Calculated properties

We ran RPBE ΔSCF on r²SCAN+rVV10 geometries on a surface Mo atom (bonded to 2 O and 10 Mo, and to O of the adsorbate; 1.1 Å below the adsorbate-free surface's top heavy atom) beside intact adsorbed CF3COOH on (110) surface of molybdenum with a 2×1 superstructure of oxygen in threefold hollows at half-monolayer coverage (coverage 0.89 per nm²) (remark: its lab check passed, but had no case like this; at best metastable, as a reacted form is lower) and found that its core-level Mo 3d5/2 binding energy (from the Fermi level, calibrated to one measured line) is 228.34 eV and its core-level Mo 3d5/2 binding-energy shift (relative to the substrate's own line) is 0.45 eV.